Simulation summary

Task: estimate the GGA-PBEsol result for ordered MnSe₀.₅Te₀.₅ (space group P-6m2) (-3.6% [0001] uniaxial strain).
Answer: avg. Fermi velocity vF 3.099 10⁵ m/s, maximum local spin moment 3.616 μ_B, elastic strain energy 6.503 meV atom⁻¹ and uniaxial stress (tension positive) -2.580 GPa

Task: estimate the GGA-PBEsol result for ErNi2Si2 (space group I4/mmm) (+3% biaxial strain in the (100) plane).
Answer: theoretical Eg 0.00 eV